Simulation summary

Nb3SeBr6Cl in P3m1 | r2SCAN+rVV10 shifted to the HSE06 gap | computed absorption onset relative to the band gap: 0.00 eV | direct-transition absorption onset at α = 10 × 10⁴ cm⁻¹: 1.86 eV | direct absorption coefficient at 589 nm: 3.8 per μm | η_max of an ideal 0.5 μm thick solar cell (direct transitions only): 30.5 %
Co2ThPaO8 in I-4m2 | r2SCAN+U shifted to the HSE06 gap | computed absorption onset relative to the band gap: 0.19 eV | direct-transition absorption onset at α = 10 × 10⁴ cm⁻¹: 2.35 eV | direct absorption coefficient at 589 nm: 0.00 per μm | η_max of an ideal 0.5 μm thick solar cell (direct transitions only): 14.7 %